Simulation summary

1. gaseous POBr2⁺, singlet, cation of: dibromooxophosphorus: ωB97X-D3(BJ) r(P-O) 1.438 Å, distance from the phosphorus centre to a ligand bromine atom 2.070 Å, bond angle ∠(Br–P–Br) 113 deg, θ_Br-P-O 123 deg
2. gaseous POBr2, name: dibromooxophosphorus: ωB97X-D3(BJ) r(P-O) 1.466 Å, distance from the phosphorus centre to a ligand bromine atom 2.196 Å, bond angle ∠(Br–P–Br) 104 deg, θ_Br-P-O 115 deg
3. the first transition state in the aqueous cleavage of the P-O bond of PO(OH)2-OSi(OH)3 (a cluster model of phosphosilicate glass) by water, 3 further explicit waters, in pure water, associative path; at this point: P-O forms and H transfer: B3LYP-D4/C-PCM P–O distance to the leaving group 1.738 Å, unsigned wavenumber of the imaginary mode 194 cm-1, forming P–O bond distance 1.793 Å, angle between the forming bond and the leaving-group bond 172 deg
4. gaseous POI⁺, doublet, cation of: iodooxophosphorus: ωB97X-D3(BJ) r(P-O) 1.436 Å, r(P-I) 2.744 Å, θ_I-P-O 101 deg
5. gaseous PO2F, name: fluorodioxophosphorus: ωB97X-D3(BJ) distance from the phosphorus centre to a ligand oxygen atom 1.446 Å, r(P-F) 1.541 Å, θ_F-P-O 112 deg, bond angle ∠(O–P–O) 135 deg
6. transition state in the aqueous cleavage of the P-O bond of PO(OH)2-OSi(OH)3 (a cluster model of phosphosilicate glass) by H3PO4, 3 further explicit waters, etchant at 1 mol/L, direct path with no adduct; at this point: P-O forms, P-O breaks and H transfer: B3LYP-D4/C-PCM P–O distance to the leaving group 4.374 Å, unsigned wavenumber of the imaginary mode 173 cm-1, forming P–O bond distance 2.277 Å, angle between the forming bond and the leaving-group bond 75 deg
7. gaseous PO⁻, triplet, anion of: phosphorus monoxide: ωB97X-D3(BJ) r(P-O) 1.537 Å